{"formula": "monoclinic CdHgC₄N₄Se₂S₂", "sg": "No. 5", "xc": "HSE06 hybrid DFT", "remark": "doubtful: it includes the strain energy of another functional's geometry", "CdHgC₄N₄Se₄–CdHgC₄N₄S₄ mixing energy (I-4 endmembers as reference) [meV per atom]": -0.027}